DFT results

Formula, Symmetry, Method, Result
ScAlF₆, "R3̄, no. 148", PET-MAD-S 1.6 (machine-learned potential), Hill shear modulus 37.25 GPa; aggregate Young's modulus Y (VRH) 74.96 GPa; Γ-point frequency of the computational cell's topmost phonon branch 663.0 1/cm; mixing enthalpy with respect to R3̄c AlF₃ and R3̄c ScF₃ -1.279 meV per atom; Poisson's ratio (Voigt–Reuss–Hill average) 0.006; polycrystalline longitudinal sound velocity 5.063 km s⁻¹
Hf4RhIn, P4/mmm, PET-MAD-S 1.6 (machine-learned potential), Hill shear modulus 43.87 GPa; aggregate Young's modulus Y (VRH) 115.4 GPa; C11 164.5 GPa; C12 57.25 GPa; C13 94.19 GPa; C33 116.9 GPa